DFT results

At the r²SCAN level, the (201) tetragonal InNi2Zr2 surface (P4/mbm) (terminated by Ni over Zr) shows a surface energy of 1.70 J/m².

According to r2SCAN+U, the (001) monoclinic UNiSr2O6 surface (P21/c) (terminated by a half-occupied layer of Sr2O2 over 2 O) has a surface energy of 1.16 J/m².

At the r²SCAN level, the (100) surface of orthorhombic Ca2Si (Pnma) (ending in Ca over Ca and 2 Si) shows a surface energy of 0.76 J/m².

At the r²SCAN level, the (001) tetragonal CoYC surface (P42/mmc) (terminated by a half-occupied layer of Y over CoC) shows a surface energy of 2.16 J/m².

At the r2SCAN+rVV10 level, the (10-13) trigonal PtP2O6F2 surface (P-3) (terminated by F over a half-occupied layer of O, P (out of PtP2), a half-occupied layer of O, F, O, a half-occupied layer of O, PtP (out of PtP2), a half-occupied layer of O, F, O, O and 2 O) shows a surface energy of 0.37 J/m².

At the r²SCAN level, the (100) surface of NaCdVO4 (Cmcm) (ending in O over NaCdVO2) shows a surface energy of 0.64 J/m².

According to r²SCAN, the (001) surface of Nb2MoRh (P4/mmm) (ending in half a plane of Rh over Nb) has a surface energy of 2.31 J/m².

According to r2SCAN+rVV10, the (100) monoclinic ZrAg2Te3 surface (C2/m) (terminated by Ag over Te) has a surface energy of 0.40 J/m².

At the r²SCAN level, the (110) surface of Cu13Ge3MoS16 (P-43n) (ending in half a plane of Cu3GeS4 over Cu3GeS4 and Cu4MoS4) shows a surface energy of 0.65 J/m².

According to r²SCAN, the (10-1) surface of Ca4GeN4 (P21/c) (ending in Ge over N) has a surface energy of 1.14 J/m².

At the r²SCAN level, the (11-1) monoclinic PbBiO5As surface (C2/m) (terminated by Pb over O) shows a surface energy of 0.31 J/m².

According to r²SCAN, the (110) orthorhombic Y4GeO8 surface (Pnma) (terminated by O over YO, O and 2 O) has a surface energy of 1.63 J/m².

According to r²SCAN, the (100) monoclinic Mo2BaTeO9 surface (P21) (terminated by O (out of 3 O) over 2 O (out of 3 O) and Mo2O) has a surface energy of 0.48 J/m².

At the r²SCAN level, the (110) high-temperature WLa2O6 surface (terminated by O over 2 O, a half-occupied layer of W, La2O, 2 O, O and LaO2) shows a surface energy of 0.85 J/m².

According to r²SCAN, the (101) tetragonal IrO2 surface (P42/mnm) (terminated by O over Ir) has a surface energy of 2.00 J/m².

At the r²SCAN level, the (10-11) surface of Zr2VMo3 (R-3m) (ending in half a plane of Mo over Zr) shows a surface energy of 2.86 J/m².

At the r2SCAN+rVV10 level, the (101) tetragonal In4As3Te surface (I-42m) (terminated by a half-occupied layer of As over In) shows a surface energy of 0.55 J/m².

At the r²SCAN level, the (10-11) surface of KPO2NH (R-3) (ending in O (out of O2N) over H, PNH, ON (out of O2N) and O) shows a surface energy of 0.44 J/m².

According to r²SCAN, the (130) surface of Zr4GaN2 (Cmcm) (ending in Ga over Zr) has a surface energy of 1.68 J/m².

At the r²SCAN level, the (10-10) trigonal Al4La3Ge6 surface (P-3m1) (terminated by a half-occupied layer of La over Al2Ge3) shows a surface energy of 0.94 J/m².

According to r²SCAN, the (110) cubic Pd3SrO4 surface (Pm-3n) (terminated by a half-occupied layer of SrO2 over Pd) has a surface energy of 1.71 J/m².

According to r²SCAN, the (110) MAB phase AlMn2B2 surface (terminated by a half-occupied layer of Al over B) has a surface energy of 2.91 J/m².

At the r²SCAN level, the (100) skutterudite NiSb3 surface (terminated by a half-occupied layer of Sb over Sb and Ni) shows a surface energy of 0.55 J/m².

At the r²SCAN level, the (100) cubic Pb7In8Sr21 surface (Fm-3m) (terminated by Pb over 4 In) shows a surface energy of 0.66 J/m².

At the r2SCAN+U level, the (11-1) surface of FeSbO2F2 (C2/c) (ending in F over Sb) shows a surface energy of 0.50 J/m².

According to r²SCAN, the (10-1) monoclinic Mg5CuO6 surface (C2/m) (terminated by O over CuMg5O4) has a surface energy of 0.87 J/m².

At the r²SCAN level, the (0001) hexagonal Zr5Sb3S surface (P63/mcm) (terminated by a half-occupied layer of Zr2S over Zr3Sb3) shows a surface energy of 1.16 J/m².

At the r2SCAN+rVV10 level, the (20-1) monoclinic Zr5Te8 surface (C2/m) (terminated by a half-occupied layer of Zr over 4 Te) shows a surface energy of 0.60 J/m².

At the r²SCAN level, the (001) monoclinic Sc4BaSi5O17 surface (P21/m) (terminated by 2 O over Ba (out of BaO2), 2 O, 2 Si, Sc2O2, 2 O, 2 O (out of BaO2) and Si) shows a surface energy of 1.10 J/m².

At the r²SCAN level, the (100) surface of ScRhSi2 (Pnma) (ending in Si (out of ScSi) over Sc (out of ScSi), Rh, Si, Si, Rh and ScSi) shows a surface energy of 1.99 J/m².

At the r²SCAN level, the (40-1) monoclinic V2NiS4 surface (C2/m) (terminated by S over V) shows a surface energy of 0.62 J/m².

At the r²SCAN level, the (110) tetragonal InPd2Th2 surface (P4/mbm) (terminated by a half-occupied layer of In over Th) shows a surface energy of 1.43 J/m².